{"compound": "the gas-phase dissociative electron attachment e⁻ + TiCl3(NC4H8) → TiCl2(NC4H8)⁻ + Cl", "system": "ligand: pyrrolidino", "method": "B2GP-PLYP-D3(BJ)//ωB97X-D3(BJ)", "remark": "not checked against measurements", "thermochemical threshold at 0 K [eV]": 3.29}
{"compound": "amorphous InGaZnO4 (cooled at 3 K/ps)", "system": "O atom (bonded to 3 In and 1 Zn at 1.91 to 2.23 Å), defect-free, quenched sample 8", "method": "r2SCAN with semicore states", "remark": "such values missed their lab check; a learned potential made the glass", "electric quadrupole coupling constant C_Q of the O-17 nucleus [MHz]": 1.23}